First-principles data

According to DD-PBE0 on HSE06 geometries, a native O interstitial paired with antisite Ga on the Zn sublattice (Oᵢ–Ga_Zn) in InGaZnO₄ (indium gallium zinc oxide) (P2/m, monoclinic) (S = 1/2 center in charge state 0, symmetry close to C1, host with ordered rows of Ga and Zn) (remark: this charge is never the stable one) has a total spin population on the Ga atoms of -0.01 electrons, a total spin population on the In atoms of 0.00 electrons, a total spin population on the O atoms of 1.00 electrons and a total spin population on the Zn atoms of 0.01 electrons.
At the DD-PBE0 on HSE06 geometries level, a vacancy of Ga in beta-Ga2O3 (C2/m) (charge -1, spin 1, on the Ga site with 4 O at a mean 1.84 Å, about C2h symmetry) shows a total spin population on the Ga atoms of -0.03 electrons and a total spin population on the O atoms of 2.03 electrons.